Simulation summary

Within r2SCAN, pyrite-type CdO₂ is found to have a shear modulus of 39 GPa and a Young's modulus of 107 GPa.
Within r2SCAN, the K₄ZnSeS₂ (010) surface (space group P-1, triclinic) (remark: perhaps lowered by a distortion) is found to have a surface energy of 0.21 J/m2.
Within r2SCAN, Zr₃B₄N (space group P-6m2, hexagonal) is found to have a calculated band gap of 0.00 eV.
Within r2SCAN, RbMoSbO₆ (space group P4₁, tetragonal) is found to have a shear modulus of 68 GPa and a Young's modulus of 166 GPa.
Pt6Sn2B (space group Fm-3m) was studied in r2SCAN, where its density equals 16.58 g/cm³, its energy above competing phases equals 164 meV/atom, its cohesive energy equals 5.41 eV/atom and its states at Fermi level equals 0.90 per eV per atom.
Within r2SCAN+rVV10, TlCuSe₄ (space group P2₁2₁2₁, orthorhombic) (temperature: 300) is found to have a lattice thermal conductivity in its best direction at 300 K by the Boltzmann equation in r2SCAN of 0.28 W/(m K), a mean lattice thermal conductivity with one isotope of each element at 300 K by the Boltzmann equation in r2SCAN of 0.27 W/(m K), a share of the heat-carrying phonons' scattering that is by four-phonon collisions at 300 K by the Boltzmann equation in r2SCAN of 22.3 %, a free path beyond which half of the heat is carried at 300 K by the Boltzmann equation in r2SCAN of 7.8 nm, a lattice thermal conductivity along a at 300 K by the Boltzmann equation in r2SCAN of 0.28 W/(m K) and a lattice thermal conductivity along b at 300 K by the Boltzmann equation in r2SCAN of 0.28 W/(m K).
Within PBEsol, IrBe₂Al (space group Fm-3m, cubic) is found to have a formation energy of -0.38 eV/atom.
Within PBEsol, with HSE06's band energies, ordered In₀.₂₅Ga₀.₇₅Se (space group P3m1, trigonal) (carriers: holes) is found to have an acoustic phonons' share of the holes' resistance, to the nearest 5% of 5 % and a holes' density-of-states mass on HSE06's bands of 0.73 mₑ.